Computed values

| formula | symmetry | method | density of states within about 0.2 eV of the Fermi level [states/eV per atom] |
|---|---|---|---|
| Ag2AlBa | P63/mmc, hexagonal | HSE03+SOC | 0.501 |